formula & space group & system & theory & remark & result \\
\hline
As2Se3 & C2/m & Re on As's site, on the 4i site with 6 Se neighbours at a mean 2.68 Å, with chemical potentials relative to the elements of 0 eV for Re and 0 eV for As & r2SCAN+rVV10 with HSE06 band edges & not checked against measurements & formation energy with Fermi level at valence band top (charge +2) -0.44 eV; formation energy with Fermi level at valence band top (charge +1) -0.23 eV; formation energy with Fermi level at valence band top (charge 0) 0.61 eV; formation energy with Fermi level at valence band top (charge -1) 1.38 eV; formation energy with Fermi level in mid gap 0.30 eV \\
ceria (CeO2) & Fm-3m & interstitial Au, in the growth that favours it most, with chemical potentials relative to the elements of 0 eV for Au & r2SCAN with HSE06 band edges & a lower state may be missing; not checked against measurements & formation energy with Fermi level at valence band top (charge +3) -0.55 eV; formation energy with Fermi level at valence band top (charge +2) 1.14 eV; formation energy with Fermi level at valence band top (charge +1) 2.73 eV; formation energy with Fermi level in mid gap 4.54 eV \\
ordered Mg₀.₂₅Zn₀.₇₅Se & P-43m, No. 215 & W at an interstitial site (Wᵢ), alloy with ordered site occupancies, growth conditions best suited to forming the defect, μ_W − μ_W(elemental) = 0 eV & r2SCAN with HSE06 band edges & a lower state may be missing; not checked against measurements & formation energy with Fermi level at valence band top (charge +2) 2.44 eV; formation energy with Fermi level at valence band top (charge +1) 4.05 eV; formation energy with Fermi level at valence band top (charge 0) 6.40 eV; formation energy with Fermi level at valence band top (charge -1) 8.90 eV; formation energy with Fermi level in mid gap 5.08 eV \\
B-Nb₂O₅ & - & B-for-O substitution (B_O), site 8f, 2 × Nb, mean distance 1.94 Å, growth optimized for incorporation, Δμ(B) = -1.87 eV, Δμ(O) = -3.19 eV vs. elemental references & r2SCAN with HSE06 band edges & a lower state may be missing; not checked against measurements & formation energy with Fermi level at valence band top (charge +4) -10.70 eV \\
normal spinel MgAl₂O₄ & - & Er-for-Al substitution (Er_Al), under the most favourable growth conditions for the dopant, Δμ_Er = -1.45 eV and Δμ_Al = -0.13 eV relative to the elemental phases & r2SCAN with HSE06 band edges & the guest's 4f shell is frozen; not checked against measurements & formation energy with Fermi level at valence band top (charge 0) 2.17 eV; formation energy with Fermi level at valence band top (charge -1) 9.88 eV; formation energy with Fermi level in mid gap 2.17 eV \\
corundum-type Ga₂O₃ & - & vanadium-for-Ga substitution, under the most favourable growth conditions for the dopant, Δμ_V = -2.21 eV and Δμ_Ga = -0.7 eV relative to the elemental phases & r2SCAN with HSE06 band edges & not checked against measurements & formation energy with Fermi level at valence band top (charge +2) -4.99 eV; formation energy with Fermi level at valence band top (charge +1) -2.74 eV; formation energy with Fermi level at valence band top (charge 0) 0.26 eV; formation energy with Fermi level at valence band top (charge -1) 4.94 eV; formation energy with Fermi level in mid gap -0.42 eV \\
ordered In₀.₂₅Al₀.₇₅As & P-43m, No. 215 & Bi-for-As substitution (Bi_As), atomically ordered alloy, growth limit most favourable to defect formation, bismuth and arsenic chemical potentials of 0 and -0.6 eV, respectively, measured from the elements & r2SCAN with HSE06 band edges & the defect may not keep this charge in a larger cell; not checked against measurements & formation energy with Fermi level at valence band top (charge +2) 1.49 eV \\
ordered Mg₀.₁₂₅Zn₀.₈₇₅Se & F-43m, No. 216 & Er-for-Zn substitution (Er_Zn), ordered alloy, Wyckoff 4b, NN: 4 Se, d_avg = 2.47 Å, growth limit of lowest defect formation energy, Δμ(Er) = -2.82 eV, Δμ(Zn) = 0 eV vs. elements & r2SCAN with HSE06 band edges + a hydrogenic model with r2SCAN's band mass & the guest's 4f shell is frozen; not checked against measurements & formation energy with Fermi level at valence band top (charge 0) 2.06 eV \\
zinc-blende GaP & F-43m & Rh on Ga's site, in the growth that favours it most, with chemical potentials relative to the elements of -1.01 eV for Rh and -0.45 eV for Ga & r2SCAN with HSE06 band edges & not checked against measurements & formation energy with Fermi level at valence band top (charge +2) 1.52 eV; formation energy with Fermi level at valence band top (charge +1) 1.60 eV; formation energy with Fermi level at valence band top (charge 0) 2.13 eV; formation energy with Fermi level at valence band top (charge -1) 3.41 eV; formation energy with Fermi level at valence band top (charge -2) 5.07 eV; formation energy with Fermi level at valence band top (charge -3) 7.56 eV \\
rhombohedral LaAlO3 & R-3c & interstitial Li, in the growth that favours it most, with chemical potentials relative to the elements of -0.21 eV for Li & r2SCAN with HSE06 band edges & a lower state may be missing; not checked against measurements & formation energy with Fermi level at valence band top (charge +1) -1.11 eV; formation energy with Fermi level in mid gap 1.55 eV \\
Aurivillius-phase SrBi₂Ta₂O₉ & Cmc2₁, No. 36 & Cr at an interstitial site (Crᵢ), using elemental reference phases for the atomic chemical potentials & HSE & a lower state may be missing; a hybrid suits this metal reservoir poorly; not checked against measurements & formation energy with Fermi level at valence band top (charge +1) -2.30 eV \\
WO₃ & P2₁/c, No. 14 & Ni at an interstitial site (Niᵢ), using elemental reference phases for the atomic chemical potentials & HSE & a lower state may be missing; not converged with the cell's size; a hybrid suits this metal reservoir poorly; not checked against measurements & formation energy with Fermi level at valence band top (charge 0) -0.52 eV \\